We ran PBE on a neutral Hf-on-Ti antisite (site 2 of 2) in HfZrTi2O8 (I-4) (24-atom cell, from the pure elements) (remark: doubtful) and found that its formation energy is -1.09 eV.
We ran PBEsol on the neutral Te vacancy (next to 4 Mg) in Mg$_{2}$ZnSTe$_{2}$ (P3m1) (24-atom supercell, referenced to the pure elements) (remark: doubtful: it includes the strain energy of another functional's geometry) and found that its formation energy is 3.08 eV.
When the neutral Te vacancy (next to 3 Ga) in InGa$_{3}$Te$_{2}$Se$_{2}$ (P3m1) (32-atom supercell, referenced to the pure elements) is calculated with PBE+D3(BJ), the formation energy is 2.45 eV.
We ran r²SCAN on a neutral Li interstitial in Pb6SiO8 (P63mc) (30-atom cell, from the pure elements) (remark: doubtful: it includes the strain energy of another functional's geometry) and found that its formation energy is -1.04 eV.
We ran PBE on a neutral Al-on-Ga antisite (site 3 of 3) in Ga3Al2N5 (Cm) (30-atom cell, from the pure elements) (remark: doubtful: it includes the strain energy of another functional's geometry) and found that its formation energy is -1.92 eV.
We ran LDA on a neutral Ga interstitial in GaAl$_{4}$As$_{4}$Sb (R3m) (40-atom supercell, referenced to the pure elements) (remark: doubtful: it includes the strain energy of another functional's geometry) and found that its formation energy is 2.00 eV.
When a neutral Cs vacancy in cubic InAgCs₂Cl₆ (30-atom supercell, elemental reference states) is calculated with PBEsol, the formation energy is 4.81 eV.
We ran PET-OMat-S (machine-learned potential) on the neutral Te vacancy (next to 2 Ag, 3 Ta and 7 Te) in lithium silver tantalum telluride (LiAgTa$_{2}$Te$_{6}$) (C2/m) (30-atom supercell, referenced to the pure elements) and found that its formation energy is 0.77 eV.
When a neutral P-on-N antisite in Ga2NP (P3m1) (under -4.5% of biaxial strain in the (0001) plane, 36-atom cell, from the pure elements) is calculated with PBE, the formation energy is 0.28 eV.
When the neutral La vacancy (site 1 of 2) in lanthanum lutetium yttrium oxide (La$_{2}$LuYO$_{6}$) (Pm) (30-atom supercell, referenced to the pure elements) is calculated with PBEsol, the formation energy is 12.03 eV.
We ran PET-OMat-S (machine-learned potential) on the neutral Si vacancy (site 2 of 5) in Ti$_{8}$Si$_{7}$Ge (P2/m) (32-atom supercell, referenced to the pure elements) and found that its formation energy is 1.75 eV.
When the neutral Ta vacancy in tantalum titanium silicide (TaTi$_{3}$Si$_{4}$) (Pmmm) (32-atom supercell, referenced to the pure elements) is calculated with PET-OMAD-S (machine-learned potential), the formation energy is 1.27 eV.
When a neutral C-on-N antisite in HfTaCN (R3m) (28-atom cell, from the pure elements) is calculated with LDA, the formation energy is 1.82 eV.
We ran r²SCAN on a neutral Sc-on-In antisite in scandium indium nitride (Sc$_{2}$InN$_{3}$) (P$\bar{3}$m1) (36-atom supercell, referenced to the pure elements) (remark: doubtful: it includes the strain energy of another functional's geometry) and found that its formation energy is -4.36 eV.
When a neutral In-on-Sc antisite in ScCu2InO4 (P2/m) (32-atom cell, from the pure elements) is calculated with MACE-MPA-0 (machine-learned potential), the formation energy is 4.79 eV.
When a neutral Y vacancy in Y3Au4 (R-3) (28-atom cell, Au-rich) is calculated with r²SCAN, the formation energy is 0.56 eV.
We ran r²SCAN on the neutral O vacancy (next to 2 W) in iridium tungsten oxide (IrWO$_{5}$) (Amm2) (28-atom supercell, referenced to the pure elements) and found that its formation energy is 4.99 eV.
When the neutral Ti vacancy in titanium niobium tantalum carbide (TiNb$_{2}$TaC$_{4}$) (P2/m) (32-atom supercell, referenced to the pure elements) is calculated with optB86b-vdW (remark: doubtful: it includes the strain energy of another functional's geometry), the formation energy is 5.90 eV.
When a neutral Sb interstitial in InSbTe3 (R3m) (35-atom cell, from the pure elements) is calculated with PET-OMAD-S (machine-learned potential) (remark: doubtful: it includes the strain energy of another functional's geometry), the formation energy is 1.21 eV.
When the neutral O vacancy (next to 2 Ge and 1 Ti) in HfTiGe$_{2}$O$_{8}$ (Immm) (36-atom supercell, referenced to the pure elements) is calculated with PBE, the formation energy is 3.76 eV.
We ran LDA on a neutral Mo vacancy (site 1 of 2) in NbMo3S8 (P-6m2) (36-atom cell, from the pure elements) (remark: doubtful: it includes the strain energy of another functional's geometry) and found that its formation energy is 7.05 eV.
We ran PBE on the neutral Ge vacancy in GeSiO$_{4}$ (P2/c) (24-atom supercell, referenced to the pure elements) and found that its formation energy is 9.81 eV.
We ran r²SCAN on the neutral Pb vacancy in PbSiGe$_{2}$ (Pmn2$_{1}$) (32-atom supercell, referenced to the pure elements) and found that its formation energy is 1.86 eV.
We ran rVV10 on the neutral O interstitial in PbCdSSe (R3m) (28-atom supercell, referenced to the pure elements) and found that its formation energy is -0.66 eV.